r²SCAN run on ruthenium aluminide (RuAl) [Pm3̄m], sulfur interstitial defect, most favorable position, S surrounded by 2 Al and 4 Ru atoms finished: energy quantum of the softest of the three localised sulfur vibrations with the host held fixed = 54 meV, energy quantum of the second-highest of the three localised sulfur vibrations with the host held fixed = 54 meV, ħω_max of the three S modes (fixed host) = 58 meV
r²SCAN run on Pd [Fm-3m], S trapped at a vacancy, S next to 8 Pd (remark: run without spin, though r2SCAN would give the crystal moments) finished: energy quantum of the softest of the three localised sulfur vibrations with the host held fixed = 21 meV, energy quantum of the second-highest of the three localised sulfur vibrations with the host held fixed = 21 meV, ħω_max of the three S modes (fixed host) = 26 meV
r²SCAN run on nickel monoaluminide (NiAl) [Pm3̄m], sulfur interstitial defect, another low-lying configuration, sulfur surrounded by 4 nickel and 2 aluminum atoms, 1.51 Å from the nearest aluminum position in the pristine host finished: energy quantum of the softest of the three localised sulfur vibrations with the host held fixed = 38 meV, energy quantum of the second-highest of the three localised sulfur vibrations with the host held fixed = 44 meV, ħω_max of the three S modes (fixed host) = 59 meV
r²SCAN run on titanium aluminide (TiAl) [P4/mmm], S bound to the Al vacancy, S coordinated by 8 Ti and 4 Al (remark: run without spin, though r2SCAN would give the crystal moments) finished: energy quantum of the softest of the three localised sulfur vibrations with the host held fixed = 15 meV, energy quantum of the second-highest of the three localised sulfur vibrations with the host held fixed = 15 meV, ħω_max of the three S modes (fixed host) = 15 meV